DFT results

Crystal & Space group & Theory & Remark & Enthalpy of mixing ΔH$_{mix}$ from the I4/mmm end members Mg$_{2}$LaZn$_{2}$ and Mg$_{2}$LaHg$_{2}$ [meV atom⁻¹] \\
\hline
Mg$_{4}$La$_{2}$Zn$_{3}$Hg & Amm2 & DFT (r2SCAN) & doubtful: the cell and its end members may not have kept one structure & -0.928 \\
Mg$_{2}$LaZnHg & Cmcm & optB86b-vdW & doubtful: it includes the strain energy of another functional's geometry & -1.703 \\